DFT results

ZnNi₂Ti (space group P4/mmm, #123) by DFT (r2SCAN) -> real part of the dielectric function at 633 nm 4.1, imaginary dielectric function ε_2(633 nm) 18
Al₃Zn₂NiHf₃ (space group P-62m, #189) by DFT (r2SCAN) -> real part of the dielectric function at 633 nm 3.8, imaginary dielectric function ε_2(633 nm) 27
Ga₄PdRu₂ (space group I4/mmm, #139) by DFT (r2SCAN) -> real part of the dielectric function at 633 nm -1.7, imaginary dielectric function ε_2(633 nm) 11
InPd₆Te₂ (space group P-62m, #189) by DFT (r2SCAN) -> real part of the dielectric function at 633 nm -5.5, imaginary dielectric function ε_2(633 nm) 22
Au₆MnGe (space group I4/mmm, #139) by DFT (r2SCAN) -> real part of the dielectric function at 633 nm -8.8, imaginary dielectric function ε_2(633 nm) 16
Au₂AgY (space group Fm-3m, #225) by DFT (r2SCAN) -> real part of the dielectric function at 633 nm -15, imaginary dielectric function ε_2(633 nm) 7.1
Al₃Zn₄AuBa₂ (space group P-4m2, #115) by DFT (r2SCAN) -> real part of the dielectric function at 633 nm -8.5, imaginary dielectric function ε_2(633 nm) 20
Al₂Zn₃Ag₃ (space group C2/m, #12) by DFT (r2SCAN) -> real part of the dielectric function at 633 nm -14, imaginary dielectric function ε_2(633 nm) 27
FeNi2ZnN (space group P4/mmm) by DFT (r2SCAN) -> real part of the dielectric function at 633 nm 1.4, imaginary dielectric function ε_2(633 nm) 13
Ga₄ZnCu₃La₂ (space group P-4m2, #115) by DFT (r2SCAN) -> real part of the dielectric function at 633 nm -3.1, imaginary dielectric function ε_2(633 nm) 14
CaScB12 (space group P4/mmm) by DFT (r2SCAN) -> real part of the dielectric function at 633 nm 9.5, imaginary dielectric function ε_2(633 nm) 5.3
In₅Sb (space group Cmmm, #65) by DFT (r2SCAN) -> real part of the dielectric function at 633 nm -37, imaginary dielectric function ε_2(633 nm) 24
Ti₂PbNaO₆ (space group C2/c, #15) by DFT (r2SCAN) -> real part of the dielectric function at 633 nm 4.8, imaginary dielectric function ε_2(633 nm) 0.01
Co₂NbTa₃ (space group Fmm2, #42) by DFT (r2SCAN) -> real part of the dielectric function at 633 nm -1.8, imaginary dielectric function ε_2(633 nm) 29
Sn₄Ag₄Y₂La (space group Immm, #71) by DFT (r2SCAN) -> real part of the dielectric function at 633 nm 8.0, imaginary dielectric function ε_2(633 nm) 19
Fe₅Sc (space group F-43m, #216) by DFT (r2SCAN) -> real part of the dielectric function at 633 nm -8.2, imaginary dielectric function ε_2(633 nm) 30